Sc₄SnBiTe₂ (scandium tin bismuth telluride) (P2/m, No. 10) was studied in r²SCAN+rVV10, where its electron occupation of the 6s subshell per bismuth atom equals 1.7, its band center ε_6s − EF of occupied Bi states equals -11.52 eV, its electron occupation of the 6p subshell per bismuth atom equals 4.0, its band center ε_6p − EF of occupied Bi states equals -2.92 eV, its electron occupation of the 5s subshell per tellurium atom equals 1.7 and its band center ε_5s − EF of occupied Te states equals -12.61 eV.